Compound; System; Functional; Remark; C_Q(¹¹⁵In) [MHz]
a-InGaO (In:Ga = 3:1); "In atom (bonded to 6 O; 3.76 Å from the defect) at interstitial H (charge -1; as H on metal; nearest metals In at 1.8 Å, In at 2.0 Å, Ga at 2.8 Å, In at 3.0 Å and Ga at 3.1 Å)"; HSE06 on r²SCAN geometries; "such values missed their lab check, which had only other elements; a learned potential made the glass; usually not the lowest form at this charge"; 125
amorphous In-Ga-Zn oxide (In:Ga:Zn = 10:1:1); In atom (bonded to 5 O at 2.08 to 2.23 Å) (the lower in coupling of 2 such), defect-free, quenched sample 4; r²SCAN with semicore states; "such values missed their lab check, which had only other elements; a learned potential made the glass"; -212
low-density amorphous InGaZnO4 (5.24 g/cm³); "In atom (bonded to 6 O; 3.98 Å from the defect) at interstitial H (charge -1; as a hydroxyl; nearest metals Zn at 2.4 Å, Ga at 2.6 Å, In at 2.6 Å, In at 2.7 Å and Ga at 2.9 Å)"; LAK on r²SCAN geometries; "such values missed their lab check, which had only other elements; a learned potential made the glass; metals trap two of the electrons, and in HSE06 such forms are almost never as stable as charge +1"; -274
non-crystalline In–Ga–Zn oxide with [In]:[Ga]:[Zn] = 2:2:1; In atom (bonded to 5 O at 2.09 to 2.23 Å) (the higher in coupling of 2 such), defect-free, quenched sample 5; HSE06 on r²SCAN geometries; "such values missed their lab check, which had only other elements; a learned potential made the glass"; 302